{"compound": "thermal ALD growth of NiSi on Ni,Si-terminated NiSi (010) (b < a < c) with Ni(CH2CHCH2)2 as the first reactant and SiH4 as the second", "system": "doses: 10 Pa for 2 s then 100 Pa for 10 s, with 5 s purges", "method": "a mean-field microkinetic model on rev-vdW-DF2 (worse than guessing on published processes)", "remark": "this model missed its lab check; growth from the precursor alone may be false; the precursor already loosens a ligand as it lands; the model has no sink for the precursor's carbon, so any that stays limits growth; saturation is unsure, as dense layers rebuild the surface; by-products leave only because the model's crowding weakens their binding; self-limited growth, off the film's composition, with solid SiC favoured; not yet steady", "net Ni growth per cycle (100 °C) [atoms/nm²]": 1.5, "net Si growth per cycle (100 °C) [atoms/nm²]": 3.0}